Calculated properties

a shorted capacitor of tetragonal (P4mm) PbZr0.5Ti0.5O3 (001) between Au(001) electrodes, 16 cation planes thick, ending in (Zr,Ti)O2 below and PbO above, ordered alloy, fcc Au strained to fit the film, abrupt single-domain model | LDA on r²SCAN+rVV10 geometries (remark: not checked against measurements) | energy of the up-polarized state relative to the down-polarized state: -0.47 J m⁻²